Crystal & Space group & System & Theory & Remark & Result \\
\hline
NH$_2$/H-terminated AlN(10$\bar{1}$0) (one NH$_2$ on each top-layer Al, one H on each top-layer N) & - & surface N atom (bonded to 2 H and Al, and to Al of the adsorbate; donating 2 H bonds to N; level with the adsorbate-free surface's top heavy atom) beside the adsorbed product of the step N-AlMe2* + NH3 → N-AlMe(NH2)* + CH4 (earlier: AlMe3 monomer binds at N-H and loses Me as CH4), adsorbed at an areal density of 1.08/nm² & r2SCAN ΔSCF on r2SCAN+rVV10 geometries & its lab check passed, but had no case like this; the product may have lower forms & N 1s BE (vs. E$_{vac}$ of the adsorbate-free surface, one-point calibration to experiment) 402.68 eV; N 1s binding energy shift relative to the substrate peak 1.81 eV; N 1s initial-state shift vs. the substrate line 0.75 eV; N 1s XPS shift due to final-state effects, measured from the substrate's own peak 1.06 eV \\
an O vacancy with 2 N in place of 2 O beside it near the interface of amorphous Al2O3 on amorphous InGaZnO4 & - & 5.1 Å into the amorphous Al2O3 from interface 1 & HSE06 hybrid DFT & one site in one model; a metastable level; the glass itself may hold the carrier; the defect moves or rebonds away from this site; includes a wider rearrangement of the stack; this method missed its lab check & E$_t$ − E$_v$ (+2/+1), a-InGaZnO$_4$ 2.46 eV; E$_t$ − E$_v$ (+1/0), a-InGaZnO$_4$ 1.93 eV \\
clean C54-TiSi$_2$(001) slab & - & Ga atom (in C2H6Ga; bonded to 2 C, and to 2 Si and 2 Ti of the surface) of reacted GaMe3 (split into C2H6Ga (on Si and Ti) and CH3 (on Si and Ti)), adsorbed at an areal density of 0.64/nm² & PBEsol ΔSCF on r2SCAN+rVV10 geometries & its lab check passed, but had no case like this; the thin slab distorts; the surface is metastable, as it has a lower form; its calibration, in a metal, may not carry over; other products may be lower & E$_B$(Ga 2p3/2) (E$_F$ = 0, calibrated to one experimental line) 1116.64 eV \\
fcc Rh(111) / D022 Al3Ti(112) junction & - & listed bottom to top, common cell with 13:3 surface unit cells, peak strain 2.2%, successive crystals' close-packed directions rotated 21° & r2SCAN meta-GGA & this method missed its lab check; an idealized interface; it has moments that may be an artifact & W$_a$ for Al$_3$Ti over Rh 4.34 J m-2 \\
isolated Na atom on a suspended pristine 1T-HfS$_2$ monolayer & - & - & rev-vdW-DF2 on r2SCAN+rVV10 geometries & not checked against measurements; may not be converged & trans-sheet penetration energy barrier measured from the as-landed position 4.86 eV \\
loss of CF$_3$ from C$_2$F$_5$Cl to give CF$_2$Cl in the gas phase & - & parent molecule: chloropentafluoroethane & CCSD(T)//ωB97X-D3(BJ) & not checked against measurements & dissociation energy at 0 K 4.01 eV \\
zinc-blende GeSi & F$\bar{4}$3m & $\mathrm{Mn_{Si}}$ center, ordered structure, neutral charge state, 3 unpaired electrons & r2SCAN + T-matrix and Boltzmann transport & this method missed its lab check; leaves out scattering by the defect's spin or reorientation; rough, as its electronic state depends on the k-points; the real, disordered material conducts heat much less well; sensitive to a small gap between the defect's levels & lattice thermal conductivity (LTC) with 1 × 10^17 defects/cm^3 at T = 300 K 125 W/(m·K); lattice thermal conductivity (LTC) with 1 × 10^18 defects/cm^3 at T = 300 K 109 W/(m·K); phonon thermal conductivity at 300 K and a defect density of 1 × 10¹⁹ cm⁻³ 70.2 W/(m·K); k$_{ph}$ (300 K, defect conc. 1e20 cm⁻³) 28.7 W/(m·K) \\
O$_3$ adsorbed on the clean NiSi(010) surface, indexed in the Pnma setting with b shortest & - & coverage 0.89 per nm², reacted: split into O (on Si) and 2 × O (on Ni and Si), 2 O-O bonds opened & r2SCAN+rVV10 & not checked against measurements; the thin slab distorts; the surface is metastable, as it has a lower form; other products may be lower & reactive adsorption energy from the gas (negative if exothermic) -12.46 eV \\
quartz (silicon dioxide) & P3$_2$21 & $\mathrm{Pd_{Si}}$ center, energetically preferred configuration in each charge state & DD-r2SCAN & the spin is unsure; not checked against measurements & E(0/-1) - E$_{VBM}$ 4.05 eV; pressure derivative of the (0/-1) level position above the valence-band maximum 79 meV/GPa; d[E$_C$ − ε(0/-1)]/dP 50 meV/GPa \\
C$_2$H$_2$/hydroxylated m-ZrO$_2$($\bar{1}$11), bridging OH density 4.5 nm⁻² & - & not dissociated, surface concentration 0.75E14 cm-2 & r2SCAN+rVV10 & a bond of the surface opens; some Bader basins are ill defined & Bader charge on the adsorbate (net, positive for electron loss) -0.05 e \\
InGaZnO$_4$ in the amorphous phase & - & O atom (bonded to 2 In and 1 Ga; 2.86 Å from the defect) at interstitial H (charge +1; as a hydroxyl; nearest metals Zn at 2.5 Å, Ga at 2.5 Å, In at 2.6 Å, In at 3.4 Å and In at 3.4 Å) & r2SCAN meta-GGA & such values missed their lab check; a learned potential made the glass & ¹⁷O NMR quadrupolar coupling parameter C_Q 3.86 MHz; asymmetry parameter of the nuclear quadrupole interaction 0.16 \\
wurtzite cadmium(II) sulfide & P6$_3$mc & $\mathrm{P_{Cd}}$ center & r2SCAN+rVV10 with HSE06 band edges & a further charge may be stable & highest stable charge state 3 e; lowest stable net charge 1 e \\
cyclo[CH2CH2CH2CH2CH2CH2CHCH] adsorbed on Ru(0001) & - & - & rev-vdW-DF2 & this method missed its lab check & E$_{ad}$ (negative = bound) -1.89 eV; reaction energy of formation from gaseous CH$_4$ and gaseous H$_2$ 4.97 eV \\
clean Mo(110) surface & - & Cl atom (bonded to Ta) of intact adsorbed TaCl5, adsorbed at an areal density of 0.89/nm² & r2SCAN on r2SCAN+rVV10 geometries & at best metastable, as a reacted form is lower; a charge-transfer final state, so the main line may lie higher & final-state partial charge on Cl from Bader analysis, including the charge of the core hole 0.01 e; Bader electrons gained by the adsorbate upon core-hole creation (overestimates the charge transfer) 0.86 \\
MoRhP & Pnma & r2SCAN-relaxed structure, b < a < c & r2SCAN meta-GGA & - & areal ballistic conductance for transport normal to the (111) plane 0.313 ×10¹⁵ S/m² \\
gaseous OsH4⁻ & - & anion of: osmium tetrahydride & ωB97M-V//ωB97X-D3(BJ) & - & spin multiplicity of the ground state 2 \\
elementary step Al(C$_2$H$_5$)$_3$Cl* + TiCl$_3$* → Al(C$_2$H$_5$)$_2$Cl* + Ti(C$_2$H$_5$)Cl$_3$* on the Al-terminated (110) surface of γ-TiAl & - & - & rev-vdW-DF2 & the barrier may be too low, as DFT didn't follow the whole path & Al-C bond length in the transition state (breaking bond) 2.18 angstrom; transition-state C–Ti distance for the bond being formed 3.51 angstrom; magnitude of the imaginary frequency at the transition state in the rigid-slab approximation 252 cm^-1; Q$_{ads}$^TS (Bader, net) -1.92 e; ZPE(TS) − ZPE(reactant state) -0.01 eV \\
interstitial O near the interface of HfO2/SiO2 on Si(001) & - & 1.1 Å into the amorphous SiO2 from interface 1, the upper (001) face of Si against SiO2, bonded to 2 Si at charge 0, bonded to 2 Si at charge -2 & TASK & one site in one model; shallow levels aren't counted; the defect moves or rebonds away from this site; its depth differs with its charge & most stable defect charge state with the Fermi energy at the top of the silicon valence band 0.00 e; stable charge state with the Fermi level at the conduction band minimum of Si -2 e \\
gas-phase bond cleavage in ReO$_2$F$_2$⁻ yielding ReOF$_2$ + O⁻ & - & - & ωB97M-V//ωB97X-D3(BJ) & not checked against measurements & D(0 K) 6.72 eV \\
amorphous In-Ga-Zn oxide (In:Ga:Zn = 1:1:4) & - & Zn atom (bonded to 4 O; to 5 O without the defect; 3.89 Å from the defect) at an O vacancy holding two H (charge 0; as two H on metals; the missing O was bonded to 1 In and 3 Zn; nearest metals Zn at 1.9 Å, Zn at 2.1 Å, Zn at 2.3 Å, In at 2.6 Å and Zn at 3.1 Å) & HSE06 on r2SCAN geometries & such values missed their lab check; a learned potential made the glass & ⁶⁷Zn NQCC (C_Q) -14.0 MHz \\
GeSi$_3$ & P$\bar{4}$m2 & $\mathrm{Na_{Ge}}$ center, ordered structure, atoms exchanged with the bulk elements & r2SCAN with HSE06 band edges & not converged with the cell's size; not checked against measurements & defect formation enthalpy with the Fermi energy at midgap 3.88 eV; thermodynamically stable charge state at E$_F$ = E$_{VBM}$ + E$_g$/2 0.00 e \\
3-cation-layer free-standing (001) slab of C2/m θ-Al$_2$O$_3$ & - & Miller indices referred to a 11.8 × 2.9 × 5.6 Å cell, clean surface & r2SCAN+rVV10 & not checked against measurements & average M–O_2c bond length at the lower-vacuum-level surface 1.76 angstrom; mean Bader charge on O atoms coordinated by 2 cations on the lower-vacuum-level face -1.64 e; average M–O_3c bond length at the lower-vacuum-level surface 1.89 angstrom; mean Bader charge on O atoms coordinated by 3 cations on the lower-vacuum-level face -1.65 e \\
the reaction Al(N(CH3)2)(EtCp)* → Al(EtCp)* + N(CH3)2* on Al/Co-terminated CoAl(110) & - & - & RPBE//rev-vdW-DF2 & this method puts whole depositions too far uphill & surface reaction energy ΔE, each adsorbate in its own cell -0.28 eV \\
gas-phase reaction TeH(iPr) → Te + C3H8 & - & - & ωB97M-V//PBE0-D3(BJ) & not checked against measurements; the products need a change of spin & ΔH^‡(298 K), single step 156.5 kJ mol⁻¹; G$_{TS}$ − G$_{reactants}$ at 298 K and 1 bar, single step 158 kJ mol⁻¹; G$_{TS}$ − G$_{reactants}$ at 500 K and 1 bar, single step 160 kJ mol⁻¹; G$_{TS}$ − G$_{reactants}$ at 700 K and 1 bar, single step 162 kJ mol⁻¹ \\